Within a mean-field microkinetic model on RPBE//rev-vdW-DF2 (worse than guessing on published processes), thermal ALD of Pt on Pt(111) from Pt(CH3)2(CO)2, then H2O (doses: 10 Pa for 2 s then 100 Pa for 10 s, with 5 s purges) (remark: this model missed its lab check; the model has no sink for the precursor's carbon, so any that stays limits growth; saturation is unsure, as dense layers rebuild the surface; no growth of Pt, with solid C favoured; that may be false, as this functional puts deposition too far uphill) is found to have a net Pt growth per cycle at 100 °C of 0.00 atoms/nm², a net Pt growth per cycle at 200 °C of 0.00 atoms/nm², a net Pt growth per cycle at 300 °C of 0.00 atoms/nm² and a net Pt growth per cycle at 400 °C of 0.0063 atoms/nm².